Computed values

At the r2SCAN+rVV10 level, CuPuGeTe3 (P21/m) shows an average net Bader charge per Cu atom of 0.12 e, an average net Bader charge per Pu atom of 1.52 e, an average net Bader charge per Ge atom of 0.53 e and an average net Bader charge per Te atom of -0.72 e.
At the DFT (r2SCAN) level, CsRbZrF6 (P-31c) shows an average net Bader charge per Cs atom of 0.95 e, an average net Bader charge per Rb atom of 0.93 e, an average net Bader charge per Zr atom of 2.86 e and an average net Bader charge per F atom of -0.79 e.
At the DFT (r2SCAN) level, Mg8Zr (I4/mmm) shows an average net Bader charge per Mg atom of 0.51 e and an average net Bader charge per Zr atom of -4.10 e.
According to DFT (r2SCAN), Ag7AuF12 (Immm) has an average net Bader charge per Ag atom of 0.94 e, an average net Bader charge per Au atom of 1.46 e and an average net Bader charge per F atom of -0.67 e.
At the DFT (r2SCAN) level, RbPdH2 (Cmcm) shows an average net Bader charge per Rb atom of 0.78 e, an average net Bader charge per Pd atom of -0.17 e and an average net Bader charge per H atom of -0.31 e.
According to DFT (r2SCAN), Sc3Au (Immm) has an average net Bader charge per Au atom of -2.58 e.
According to DFT (r2SCAN), La3Mg2In4 (C2/m) has an average net Bader charge per La atom of 1.27 e, an average net Bader charge per Mg atom of 1.22 e and an average net Bader charge per In atom of -1.56 e.
According to DFT (r2SCAN), Na2La2PtO6 (C2) has an average net Bader charge per Na atom of 0.87 e, an average net Bader charge per La atom of 2.11 e, an average net Bader charge per Pt atom of 1.46 e and an average net Bader charge per O atom of -1.24 e.